{"compound": "the reaction MoCp(CO)2(NO)(g) → Mo(s) + 3/2 C2H2(g) + HCN(g) + 3 CO(g) + 1/2 H2(g)", "method": "RPBE//rev-vdW-DF2", "remark": "this method missed its lab check, putting depositions too far uphill", "ZPE-uncorrected reaction energy (electronic energies only) [eV]": 5.67, "reaction Gibbs energy at 200 °C with all gaseous species at partial pressures of 1 bar [eV]": 1.53, "reaction Gibbs energy at 300 °C with all gaseous species at partial pressures of 1 bar [eV]": 0.77, "reaction Gibbs energy at 400 °C with all gaseous species at partial pressures of 1 bar [eV]": 0.01}